First-principles data

When Ir2CoPt in P4mm (spins parallel) is calculated with LDA, the theoretical band gap is 0.00 eV.
When monoclinic ferrocene (C10H10Fe) is calculated with LDA, the theoretical band gap is 2.53 eV.
We ran GAM on intermetallic Hf2Pd3Au4 in C2/m (+2.4% strain applied along the [010] axis) and found that its theoretical band gap is 0.00 eV.
When intermetallic VIr2Co in Pmmn is calculated with PBEsol, the theoretical band gap is 0.00 eV.